{"compound": "aqueous cleavage of the B-O bond of B(OH)2-OPO(OH)2 (a cluster model of borophosphosilicate glass) by OH⁻", "system": "3 further explicit waters, etchant at 1 mol/L, associative path", "method": "ωB97M-V/SMD//B3LYP-D4", "remark": "this method missed its lab check", "relative electronic energy of the pre-reactive complex (separated reactants set to zero) [kJ/mol]": -163.6, "electronic energy of the first transition state (B-O bond formation) relative to the separated reactants [kJ/mol]": -145.3, "electronic energy of intermediate 1 (adduct) referenced to the infinitely separated reactants [kJ/mol]": -152.7, "TS2 electronic energy (H transfer, vs. free reactants) [kJ/mol]": -146.0, "INT2 (adduct) electronic energy relative to infinitely separated reactants [kJ/mol]": -156.4, "electronic energy of the third transition state (B–O bond breaking) with respect to the separated reactants [kJ/mol]": -141.4}
{"compound": "the aqueous cleavage of the Si-O bond of Si(OH)2F-OSi(OH)3 (a cluster model of SiO2) by OH⁻", "system": "no further explicit waters, etchant at 1 mol/L, associative path", "method": "ωB97M-V/SMD//B3LYP-D4", "remark": "this method missed its lab check; with so few waters the separated reactants lie too high, so the etchant seems too reactive", "relative electronic energy of the pre-reactive complex (separated reactants set to zero) [kJ/mol]": -122.1, "electronic energy of the first transition state (Si–O bond formation with hydrogen transfer) with respect to the isolated reactants [kJ/mol]": -92.9, "ΔE_elec of the intermediate (adduct) vs. separated reactants [kJ/mol]": -140.8, "ΔE_elec of the Si–O bond-breaking transition state TS2 vs. separated reactants [kJ/mol]": -96.4, "product complex (PC) electronic energy relative to infinitely separated reactants [kJ/mol]": -111.3}
{"compound": "the aqueous cleavage of the Si-N bond of Si(NHSiH3)F2-NHSiH3 (a cluster model of silicon nitride) by acid hydrolysis with H3O⁺", "system": "3 further explicit waters, etchant at 1 mol/L, associative path", "method": "ωB97M-V/SMD//B3LYP-D4", "remark": "this method missed its lab check", "relative electronic energy of the pre-reactive complex (separated reactants set to zero) [kJ/mol]": -23.5, "electronic energy of the first transition state (Si-O bond formation) relative to the separated reactants [kJ/mol]": -2.3, "electronic energy of intermediate 1 (adduct) referenced to the infinitely separated reactants [kJ/mol]": -47.4, "TS2 electronic energy (H transfer, vs. free reactants) [kJ/mol]": -44.7, "INT2 (adduct) electronic energy relative to infinitely separated reactants [kJ/mol]": -57.2, "electronic energy of the third transition state (Si–N bond breaking) with respect to the separated reactants [kJ/mol]": -28.4}
{"compound": "aqueous cleavage of the Si-O bond of Si-OH at a corner of the cage Si4O6, whose other corners bear H (a cluster model of SiO2) by HF2⁻", "system": "3 further explicit waters, etchant at 1 mol/L, associative path", "method": "ωB97M-V/SMD//B3LYP-D4", "remark": "this method missed its lab check", "relative electronic energy of the pre-reactive complex (separated reactants set to zero) [kJ/mol]": -50.5, "electronic energy of the first transition state (Si–F bond formation with hydrogen transfer) with respect to the isolated reactants [kJ/mol]": -26.9, "electronic energy of intermediate 1 (adduct) referenced to the infinitely separated reactants [kJ/mol]": -64.8, "electronic energy of the second transition state relative to the separated reactants (Si-O forms and H transfer) [kJ/mol]": -39.8, "INT2 (adduct) electronic energy relative to infinitely separated reactants [kJ/mol]": -64.6, "electronic energy at the third saddle point (breaking Si···O bond, transfer of H) with the separated reactants taken as zero [kJ/mol]": -39.7}
{"compound": "Si–O bond cleavage in SiF3-OSi(OH)F2 (a cluster model of SiO2) by HF together with H3O⁺ in aqueous solution", "system": "3 further explicit waters, etchant at 1 mol/L, its parts already together, associative path", "method": "ωB97M-V/SMD//B3LYP-D4", "remark": "this method missed its lab check", "relative electronic energy of the pre-reactive complex (separated reactants set to zero) [kJ/mol]": -41.0, "electronic energy of the first transition state (Si-F bond formation) relative to the separated reactants [kJ/mol]": -35.3, "electronic energy of intermediate 1 (adduct) referenced to the infinitely separated reactants [kJ/mol]": -70.1, "relative electronic energy of TS2 (Si–O bond forming, separated reactants = 0) [kJ/mol]": -50.6, "INT2 (adduct) electronic energy relative to infinitely separated reactants [kJ/mol]": -66.3, "relative electronic energy of TS3 (H transfer, separated reactants set to zero) [kJ/mol]": -55.4}
{"compound": "aqueous cleavage of the Si-O bond of Si(C3H7)(OH)2-OSiH3 (a cluster model of a low-k film or a silane's monolayer) by water (helped by H3PO4)", "system": "3 further explicit waters, etchant at 1 mol/L, associative path", "method": "ωB97M-V/SMD//B3LYP-D4", "remark": "this method missed its lab check", "relative electronic energy of the pre-reactive complex (separated reactants set to zero) [kJ/mol]": -38.3, "electronic energy of the first transition state (Si-O bond formation) relative to the separated reactants [kJ/mol]": 8.1, "ΔE_elec of the intermediate (adduct) vs. separated reactants [kJ/mol]": 1.5, "ΔEel(TS2, Si–O cleavage + 2 H transfers) vs. separated reactants [kJ/mol]": 28.1, "product complex (PC) electronic energy relative to infinitely separated reactants [kJ/mol]": -25.1}
{"compound": "the aqueous cleavage of the Ti-O bond of Ti(OH)3-OSi(OH)3 (a cluster model of a silicate of Ti) by H2O2 (keeping its O-O bond)", "system": "3 further explicit waters, etchant at 1 mol/L, a path on which the metal first binds the new group", "method": "ωB97M-V/SMD//B3LYP-D4", "remark": "this method missed its lab check; includes the metal's uptake of water; the metal may hold too few waters; forms with a further bridge, which can be much lower, were left out", "relative electronic energy of the pre-reactive complex (separated reactants set to zero) [kJ/mol]": -63.8, "electronic energy of the first transition state (Ti-O bond formation) relative to the separated reactants [kJ/mol]": -27.1, "electronic energy ΔE of the intact-bond intermediate with a new non-aqua ligand on the metal, measured from the isolated reactants [kJ/mol]": -36.2, "ΔE_elec of the Ti–O bond-breaking transition state TS2 vs. separated reactants [kJ/mol]": -29.5, "product complex (PC) electronic energy relative to infinitely separated reactants [kJ/mol]": -72.9}
{"compound": "aqueous GeH(GeH3)2-H + H2F3⁻ reaction (Ge–H scission in a cluster model of Ge)", "system": "3 further explicit waters, etchant at 1 mol/L, direct path with no adduct", "method": "ωB97M-V/SMD//B3LYP-D4", "remark": "this method missed its lab check", "relative electronic energy of the pre-reactive complex (separated reactants set to zero) [kJ/mol]": -25.4, "electronic energy of the transition state relative to the separated reactants (Ge-F forms, Ge-H breaks and H transfer) [kJ/mol]": 79.1, "product complex (PC) electronic energy relative to infinitely separated reactants [kJ/mol]": -13.9}
{"compound": "the aqueous cleavage of the Si-Si bond of SiH(OH)-SiH2 in the ring SiH(OH)(SiH2)3 (a cluster model of amorphous silicon) by HF", "system": "3 further explicit waters, etchant at 1 mol/L, associative path", "method": "ωB97M-V/SMD//B3LYP-D4", "remark": "this method missed its lab check", "relative electronic energy of the pre-reactive complex (separated reactants set to zero) [kJ/mol]": -29.5, "electronic energy of the first transition state (Si–F bond formation with hydrogen transfer) with respect to the isolated reactants [kJ/mol]": 1.8, "electronic energy of intermediate 1 (adduct) referenced to the infinitely separated reactants [kJ/mol]": -19.4, "relative electronic energy of TS2 (Si–Si scission, separated reactants = 0) [kJ/mol]": -10.8, "relative electronic energy of the second intermediate (bond cleaved, new group at the center, separated reactants set to zero) [kJ/mol]": -38.8, "relative electronic energy of TS3 (H transfer, separated reactants set to zero) [kJ/mol]": -31.8}
{"compound": "the aqueous cleavage of the B-O bond of B(OH)2-OB(OH)2 (a cluster model of B2O3) by HF2⁻", "system": "3 further explicit waters, etchant at 1 mol/L, associative path", "method": "ωB97M-V/SMD//B3LYP-D4", "remark": "this method missed its lab check", "relative electronic energy of the pre-reactive complex (separated reactants set to zero) [kJ/mol]": -50.9, "electronic energy of the first transition state (B–F bond formation with hydrogen transfer) with respect to the isolated reactants [kJ/mol]": -22.4, "ΔE_elec of the intermediate (adduct) vs. separated reactants [kJ/mol]": -52.0, "electronic energy ΔEel of the second TS (H transfer with rupture of the B–O bond) referenced to the infinitely separated reactants [kJ/mol]": -31.1, "product complex (PC) electronic energy relative to infinitely separated reactants [kJ/mol]": -83.3}
{"compound": "aqueous cleavage of the Si-O bond of Si(C(CH3)3)(OH)2-OSiH3 (a cluster model of a low-k film or a silane's monolayer) by OH⁻", "system": "3 further explicit waters, etchant at 1 mol/L, associative path", "method": "ωB97M-V/SMD//B3LYP-D4", "remark": "this method missed its lab check", "relative electronic energy of the pre-reactive complex (separated reactants set to zero) [kJ/mol]": -87.6, "electronic energy of the first transition state (Si-O bond formation) relative to the separated reactants [kJ/mol]": -20.4, "ΔE_elec of the intermediate (adduct) vs. separated reactants [kJ/mol]": -50.7, "ΔE_elec of the Si–O bond-breaking transition state TS2 vs. separated reactants [kJ/mol]": -36.6, "product complex (PC) electronic energy relative to infinitely separated reactants [kJ/mol]": -84.3}
{"compound": "Si-N cleavage reaction in the SiN_x wet etch by aqueous H3PO4 (model cluster Si(NH2)2F-NHSiH3)", "system": "1 further explicit water, etchant at 1 mol/L, associative path", "method": "ωB97M-V/SMD//B3LYP-D4", "remark": "this method missed its lab check", "relative electronic energy of the pre-reactive complex (separated reactants set to zero) [kJ/mol]": -62.9, "electronic energy of the first transition state (Si-O bond formation) relative to the separated reactants [kJ/mol]": -59.9, "electronic energy of intermediate 1 (adduct) referenced to the infinitely separated reactants [kJ/mol]": -122.9, "electronic energy of TS2 (2 H transfers) relative to the separated reactants [kJ/mol]": -94.6, "INT2 (adduct) electronic energy relative to infinitely separated reactants [kJ/mol]": -148.5, "third-transition-state electronic energy ΔE measured from the isolated reactants (Si–O bond making) [kJ/mol]": -125.3}
{"compound": "aqueous cleavage of the Si-Si bond of Si(OH)3-SiH2BH3⁻ (a cluster model of boron-doped silicon) by F⁻", "system": "3 further explicit waters, etchant at 1 mol/L, associative path", "method": "ωB97M-V/SMD//B3LYP-D4", "remark": "this method missed its lab check; continuum solvation is poor at so high a charge", "relative electronic energy of the pre-reactive complex (separated reactants set to zero) [kJ/mol]": -57.3, "electronic energy of the first transition state (Si-F bond formation) relative to the separated reactants [kJ/mol]": -19.3, "ΔE_elec of the intermediate (adduct) vs. separated reactants [kJ/mol]": -28.9, "electronic energy of the second transition state relative to the separated reactants (Si-Si breaks and H transfer) [kJ/mol]": 39.5, "product complex (PC) electronic energy relative to infinitely separated reactants [kJ/mol]": -149.3}
{"compound": "the aqueous cleavage of the Si-N bond of Si(OSiH3)2(OH)-NHSiH3 (a cluster model of silicon oxynitride) by HF2⁻", "system": "3 further explicit waters, etchant at 1 mol/L, associative path", "method": "ωB97M-V/SMD//B3LYP-D4", "remark": "this method missed its lab check", "relative electronic energy of the pre-reactive complex (separated reactants set to zero) [kJ/mol]": -46.9, "electronic energy of the first transition state (Si-F bond formation) relative to the separated reactants [kJ/mol]": -14.1, "ΔE_elec of the intermediate (adduct) vs. separated reactants [kJ/mol]": -77.1, "ΔE_elec of the Si–N bond-breaking transition state TS2 vs. separated reactants [kJ/mol]": -60.6, "product complex (PC) electronic energy relative to infinitely separated reactants [kJ/mol]": -84.2}
{"compound": "water-induced splitting of the Si–N linkage of Si(NH2)3-NHSiH3 (a molecular model of silicon nitride) in aqueous media", "system": "3 further explicit waters, in pure water, associative path", "method": "ωB97M-V/SMD//B3LYP-D4", "remark": "this method missed its lab check", "relative electronic energy of the pre-reactive complex (separated reactants set to zero) [kJ/mol]": -36.4, "electronic energy of the first transition state (Si-O bond formation) relative to the separated reactants [kJ/mol]": 29.5, "electronic energy of intermediate 1 (adduct) referenced to the infinitely separated reactants [kJ/mol]": -72.6, "TS2 electronic energy (H transfer, vs. free reactants) [kJ/mol]": -12.0, "INT2 (adduct) electronic energy relative to infinitely separated reactants [kJ/mol]": -28.5, "relative electronic energy of TS3 (H transfer, separated reactants set to zero) [kJ/mol]": -23.0}
{"compound": "breaking of the germanium-germanium bond in Ge(GeH3)(OH)2-GeH3 (a molecular model of germanium) by the OH⁻ ion in water", "system": "3 further explicit waters, etchant at 1 mol/L, associative path", "method": "ωB97M-V/SMD//B3LYP-D4", "remark": "this method missed its lab check", "relative electronic energy of the pre-reactive complex (separated reactants set to zero) [kJ/mol]": -57.0, "electronic energy of the first transition state (Ge–O bond formation with hydrogen transfer) with respect to the isolated reactants [kJ/mol]": -23.5, "electronic energy of intermediate 1 (adduct) referenced to the infinitely separated reactants [kJ/mol]": -51.8, "relative electronic energy of TS2 (Ge–Ge scission, separated reactants = 0) [kJ/mol]": -13.4, "relative electronic energy of the second intermediate (bond cleaved, new group at the center, separated reactants set to zero) [kJ/mol]": -23.7, "relative electronic energy of TS3 (H transfer, separated reactants set to zero) [kJ/mol]": 13.6}
{"compound": "attack by two HF(aq) on the SiN_x model cluster Si(NHSiH3)2F-NHSiH3 with rupture of the Si–N bond", "system": "3 further explicit waters, etchant at 1 mol/L, its parts already together, associative path", "method": "ωB97M-V/SMD//B3LYP-D4", "remark": "this method missed its lab check", "relative electronic energy of the pre-reactive complex (separated reactants set to zero) [kJ/mol]": -22.2, "electronic energy of the first transition state (Si-F bond formation) relative to the separated reactants [kJ/mol]": -16.6, "electronic energy of intermediate 1 (adduct) referenced to the infinitely separated reactants [kJ/mol]": -84.6, "INT2 (adduct) electronic energy relative to infinitely separated reactants [kJ/mol]": -84.5, "ΔE_elec of the Si–N bond-breaking transition state TS2 vs. separated reactants [kJ/mol]": -54.7, "product complex (PC) electronic energy relative to infinitely separated reactants [kJ/mol]": -138.6}
{"compound": "germanium–fluorine bond rupture by water in [GeF4–F]⁻(aq)", "system": "3 further explicit waters, in pure water, associative path", "method": "ωB97M-V/SMD//B3LYP-D4", "remark": "this method missed its lab check", "relative electronic energy of the pre-reactive complex (separated reactants set to zero) [kJ/mol]": -25.6, "electronic energy of the first transition state (Ge-O bond formation) relative to the separated reactants [kJ/mol]": -17.2, "electronic energy of intermediate 1 (adduct) referenced to the infinitely separated reactants [kJ/mol]": -78.5, "TS2 electronic energy (H transfer, vs. free reactants) [kJ/mol]": -65.3, "INT2 (adduct) electronic energy relative to infinitely separated reactants [kJ/mol]": -64.0, "electronic energy at the third saddle point (breaking Ge···F bond, transfer of H) with the separated reactants taken as zero [kJ/mol]": -13.8}
{"compound": "reaction of HF with GeH(GeH3)2–SiH3 (model compound for SiGe) that cleaves the Ge–Si linkage in aqueous solution", "system": "3 further explicit waters, etchant at 1 mol/L, direct path with no adduct", "method": "ωB97M-V/SMD//B3LYP-D4", "remark": "this method missed its lab check", "relative electronic energy of the pre-reactive complex (separated reactants set to zero) [kJ/mol]": -23.6, "electronic energy of the transition state relative to the separated reactants (Ge-F forms, Ge-Si breaks and H transfer) [kJ/mol]": 156.3, "product complex (PC) electronic energy relative to infinitely separated reactants [kJ/mol]": -21.5}
{"compound": "wet-etch step in which aqueous HF and H3O⁺ together break the Si-O bond of SiH(OSiH3)2-OSiH3 (a cluster representing HSQ)", "system": "3 further explicit waters, etchant at 1 mol/L, its parts already together, associative path", "method": "ωB97M-V/SMD//B3LYP-D4", "remark": "this method missed its lab check", "relative electronic energy of the pre-reactive complex (separated reactants set to zero) [kJ/mol]": -31.0, "electronic energy of TS1 (Si–F bond formation and 3 H transfers) relative to the separated reactants [kJ/mol]": 4.1, "electronic energy of intermediate 1 (adduct) referenced to the infinitely separated reactants [kJ/mol]": -28.0, "INT2 (adduct) electronic energy relative to infinitely separated reactants [kJ/mol]": -28.0, "ΔE_elec of the Si–O bond-breaking transition state TS2 vs. separated reactants [kJ/mol]": -26.9, "product complex (PC) electronic energy relative to infinitely separated reactants [kJ/mol]": -45.7}
{"compound": "aqueous-phase Si–N bond scission by F⁻/NH4⁺ in the SiN_x model cluster SiF3-N(SiH3)2", "system": "3 further explicit waters, etchant at 1 mol/L, its parts already together, associative path", "method": "ωB97M-V/SMD//B3LYP-D4", "remark": "this method missed its lab check", "relative electronic energy of the pre-reactive complex (separated reactants set to zero) [kJ/mol]": -29.1, "electronic energy of intermediate 1 (adduct) referenced to the infinitely separated reactants [kJ/mol]": -102.6, "relative electronic energy of TS2 (Si–O bond forming, separated reactants = 0) [kJ/mol]": -79.8, "INT2 (adduct) electronic energy relative to infinitely separated reactants [kJ/mol]": -91.5, "relative electronic energy of TS3 (H transfer, separated reactants set to zero) [kJ/mol]": -59.9, "electronic energy ΔE of the third reaction intermediate (adduct) measured from the separated reactants [kJ/mol]": -74.4}
{"compound": "the aqueous cleavage of the Si-Br bond of Si(SiH3)3-Br (a cluster model of silicon after a halogen's etch) by HF", "system": "2 further explicit waters, etchant at 1 mol/L, associative path", "method": "ωB97M-V/SMD//B3LYP-D4", "remark": "this method missed its lab check", "relative electronic energy of the pre-reactive complex (separated reactants set to zero) [kJ/mol]": -23.0, "electronic energy of the first transition state (Si–F bond formation with hydrogen transfer) with respect to the isolated reactants [kJ/mol]": -20.5, "ΔE_elec of the intermediate (adduct) vs. separated reactants [kJ/mol]": -50.0, "electronic energy ΔEel of the second TS (H transfer with rupture of the Si–Br bond) referenced to the infinitely separated reactants [kJ/mol]": -19.8, "product complex (PC) electronic energy relative to infinitely separated reactants [kJ/mol]": -58.7}
{"compound": "aqueous-phase reaction of HF with SiH(SiH3)2-SiH3 (Si cluster model) that breaks the Si-Si bond", "system": "3 further explicit waters, etchant at 1 mol/L, direct path with no adduct", "method": "ωB97M-V/SMD//B3LYP-D4", "remark": "this method missed its lab check", "relative electronic energy of the pre-reactive complex (separated reactants set to zero) [kJ/mol]": -18.6, "electronic energy of the transition state relative to the separated reactants (Si-F forms, Si-Si breaks and 3 H transfers) [kJ/mol]": 80.9, "product complex (PC) electronic energy relative to infinitely separated reactants [kJ/mol]": -80.4}
{"compound": "the aqueous cleavage of the Ga-N bond of Ga(OH)2(H2O)-NH2 (a cluster model of GaN) by water", "system": "3 further explicit waters, in pure water, hydrolysis", "method": "ωB97M-V/SMD//B3LYP-D4", "remark": "this method missed its lab check; includes the metal's uptake of water; the metal may hold too few waters", "relative electronic energy of the pre-reactive complex (separated reactants set to zero) [kJ/mol]": -45.3, "Eel(TS) − ΣE_el(isolated reactants) for Ga–N cleavage [kJ/mol]": 1.0, "product complex (PC) electronic energy relative to infinitely separated reactants [kJ/mol]": -44.8}
{"compound": "aqueous cleavage of the Si-O bond of SiF3-OGe(OH)3 (a cluster model of SiGe's oxide) by water (helped by H3PO4)", "system": "3 further explicit waters, etchant at 1 mol/L, associative path", "method": "ωB97M-V/SMD//B3LYP-D4", "remark": "this method missed its lab check", "relative electronic energy of the pre-reactive complex (separated reactants set to zero) [kJ/mol]": -40.3, "electronic energy of the first transition state (Si-O bond formation) relative to the separated reactants [kJ/mol]": -41.9, "electronic energy of intermediate 1 (adduct) referenced to the infinitely separated reactants [kJ/mol]": -71.3, "relative electronic energy of TS2 (Si–O bond forming, separated reactants = 0) [kJ/mol]": -45.5, "INT2 (adduct) electronic energy relative to infinitely separated reactants [kJ/mol]": -76.8, "electronic energy at the third saddle point (breaking Si···O bond, transfer of H) with the separated reactants taken as zero [kJ/mol]": -36.5}
{"compound": "aqueous oxidation of the Ge-Ge bond of Ge(SiH3)2(OH)-GeH3 (a cluster model of SiGe) by peracetic acid", "system": "3 further explicit waters, etchant at 1 mol/L, one-step oxidation", "method": "ωB97M-V/SMD//B3LYP-D4", "remark": "this method missed its lab check", "relative electronic energy of the pre-reactive complex (separated reactants set to zero) [kJ/mol]": -42.6, "product complex (PC) electronic energy relative to infinitely separated reactants [kJ/mol]": -419.0}
{"compound": "the aqueous oxidation of the Si-Si bond of Si(SiH3)(OH)2-SiH3 (a cluster model of silicon) by H2O2", "system": "3 further explicit waters, etchant at 1 mol/L, multistep oxidation", "method": "ωB97M-V/SMD//B3LYP-D4", "remark": "this method missed its lab check", "relative electronic energy of the pre-reactive complex (separated reactants set to zero) [kJ/mol]": -43.0, "electronic energy of the first transition state (Si–O bond formation with hydrogen transfer) with respect to the isolated reactants [kJ/mol]": 13.3, "electronic energy of intermediate 1 (adduct) referenced to the infinitely separated reactants [kJ/mol]": 12.2, "TS2 electronic energy (H transfer, vs. free reactants) [kJ/mol]": 23.4, "INT2 (adduct) electronic energy relative to infinitely separated reactants [kJ/mol]": -8.3, "electronic energy of the third transition state relative to the separated reactants (Si-O forms, Si-Si breaks, O-O breaks and 3 H transfers) [kJ/mol]": 31.7}
{"compound": "Ge–Ge bond scission in GeH(GeH3)(SiH3)-GeH3 (SiGe cluster model) by aqueous F⁻", "system": "3 further explicit waters, etchant at 1 mol/L, direct path with no adduct", "method": "ωB97M-V/SMD//B3LYP-D4", "remark": "this method missed its lab check", "relative electronic energy of the pre-reactive complex (separated reactants set to zero) [kJ/mol]": -25.6, "electronic energy of the intermediate (bond cleaved, new group on the center) relative to the separated reactants [kJ/mol]": 79.7, "electronic energy of the second transition state relative to the separated reactants (Ge-O forms and H transfer) [kJ/mol]": 116.4, "product complex (PC) electronic energy relative to infinitely separated reactants [kJ/mol]": 21.7}
{"compound": "NH2O⁻-induced splitting of SiH2(GeH3)-GeH3 (SiGe model cluster) at its Si–Ge bond under aqueous conditions", "system": "3 further explicit waters, etchant at 1 mol/L, associative path", "method": "ωB97M-V/SMD//B3LYP-D4", "remark": "this method missed its lab check", "relative electronic energy of the pre-reactive complex (separated reactants set to zero) [kJ/mol]": -29.9, "electronic energy of intermediate 1 (adduct) referenced to the infinitely separated reactants [kJ/mol]": -51.7, "ΔE_elec of the Si–Ge bond-breaking transition state TS2 vs. separated reactants [kJ/mol]": 0.8, "relative electronic energy of the second intermediate (bond cleaved, new group at the center, separated reactants set to zero) [kJ/mol]": -42.6, "electronic energy of the third transition state relative to the separated reactants (Si-O forms and H transfer) [kJ/mol]": -11.2, "product complex (PC) electronic energy relative to infinitely separated reactants [kJ/mol]": -111.3}
{"compound": "Si-N bond breaking by acid hydrolysis (H3O⁺ in water, Si3N4 cluster model Si(OH)3-NHSiH3)", "system": "3 further explicit waters, etchant at 1 mol/L, associative path", "method": "ωB97M-V/SMD//B3LYP-D4", "remark": "this method missed its lab check", "relative electronic energy of the pre-reactive complex (separated reactants set to zero) [kJ/mol]": -48.5, "electronic energy of the first transition state (Si-O bond formation) relative to the separated reactants [kJ/mol]": -43.0, "electronic energy of intermediate 1 (adduct) referenced to the infinitely separated reactants [kJ/mol]": -60.6, "TS2 electronic energy (H transfer, vs. free reactants) [kJ/mol]": -44.0, "INT2 (adduct) electronic energy relative to infinitely separated reactants [kJ/mol]": -46.3, "electronic energy of the third transition state (Si–N bond breaking) with respect to the separated reactants [kJ/mol]": -36.1}
{"compound": "the aqueous cleavage of the Si-Si bond of SiH2(OH)-SiH2OH (a cluster model of silicon) by HF", "system": "3 further explicit waters, etchant at 1 mol/L, associative path", "method": "ωB97M-V/SMD//B3LYP-D4", "remark": "this method missed its lab check", "relative electronic energy of the pre-reactive complex (separated reactants set to zero) [kJ/mol]": -36.7, "electronic energy of the first transition state (Si-F bond formation) relative to the separated reactants [kJ/mol]": -13.9, "electronic energy of intermediate 1 (adduct) referenced to the infinitely separated reactants [kJ/mol]": -19.6, "relative electronic energy of TS2 (Si–Si scission, separated reactants = 0) [kJ/mol]": 15.5, "relative electronic energy of the second intermediate (bond cleaved, new group at the center, separated reactants set to zero) [kJ/mol]": 6.0, "electronic energy change from the separate reactants to transition state 3 (4 hydrogen transfers) [kJ/mol]": 19.0}
{"compound": "aqueous H2O2 oxidation of the Si–H bond in the SiGe model cluster Si(GeH3)3–H", "system": "3 further explicit waters, etchant at 1 mol/L, multistep oxidation", "method": "ωB97M-V/SMD//B3LYP-D4", "remark": "this method missed its lab check", "relative electronic energy of the pre-reactive complex (separated reactants set to zero) [kJ/mol]": -24.7, "electronic energy of TS1 (Si–O bond formation and 2 H transfers) relative to the separated reactants [kJ/mol]": 57.3, "ΔE_elec of the intermediate (adduct) vs. separated reactants [kJ/mol]": 55.7, "electronic energy of the second transition state relative to the separated reactants (H-O forms, Si-H breaks and O-O breaks) [kJ/mol]": 99.5, "product complex (PC) electronic energy relative to infinitely separated reactants [kJ/mol]": -442.7}